Simulation summary

Q: What does DFT (PBE) give for DyPr2Ni3Ge6 in R-3m?
A: The E_form is -0.48 eV/atom.

Q: What does vdW-DF-C09 give for Sc2GeSb2Se7 in P-3m1?
A: The E_form is -0.89 eV/atom.

Task: estimate the DFT-LDA result for Pd2NiPtGe4 in Pm, No. 6 ((001)-plane biaxial strain: -1.6%).
Answer: density of states within about 0.2 eV of the Fermi energy 0.330 states/eV per atom, ΔE vs. the undeformed cell 4.833 meV/atom and ⟨σ_∥⟩ (tension positive) -3.289 GPa

Q: What does rev-vdW-DF2 give for B2NSb in P-6m2, No. 187?
A: The softest optical mode frequency at q = 0 (negative if unstable) is -324.4 cm-1.

Task: estimate the DFT (PBEsol) result for Mo3Cr3Pb2 in R32, No. 155.
Answer: calculated electronic band gap 0.00 eV

Task: estimate the PW91 result for GeSi3C3Sn in Pm, No. 6.
Answer: density of states within about 0.4 eV of the Fermi energy 0.082 states/eV per atom

Q: What does PBE+D3(BJ) give for TaW3S7Se in P3m1, No. 156?
A: The volume is 18.0 Å3/atom.

Q: What does DFT-LDA give for B2NAs in P-3m1?
A: The volume is 11.3 Å3/atom.